We ran B3LYP-D4/C-PCM on the first intermediate in the aqueous cleavage of the Si-P bond of SiF3-PH2 (a cluster model of phosphorus-doped silicon) by water (3 further explicit waters, in pure water, associative path; at this point: adduct) and found that its r(Si–P_leaving) is 2.257 Å, its internuclear separation R(Si–O) of the new bond is 1.730 Å and its bond angle between the newly attached and departing groups is 122 deg.